DFT results

bare Cu(111) surface, bis(ethylcyclopentadienyl)ruthenium adsorbed on a full inhibitor layer of 1,3-diisopropylimidazol-2-ylidene (bound by IiPr → IiPr*; 1.3 per nm²), cell footprint 1.48 nm²; r2SCAN+rVV10; closest H···H contact between the adsorbed molecule and the inhibitor layer 2.14 Å; z-position of the precursor Ru relative to the top heavy atom of the undisturbed layer 1.8 Å; Q_Bader(adsorbate) -0.02 e
bare Ru(0001) surface, bis(ethylcyclopentadienyl)ruthenium adsorbed on a full inhibitor layer of butyl(dimethylamino)dimethylsilane (bound by SiMe2(nBu)(NMe2) → SiC8H20N* + ½ H2; 1.9 per nm²), cell footprint 1.57 nm²; r2SCAN+rVV10; closest H···H contact between the adsorbed molecule and the inhibitor layer 2.09 Å; z-position of the precursor Ru relative to the top heavy atom of the undisturbed layer 0.4 Å; Q_Bader(adsorbate) 0.00 e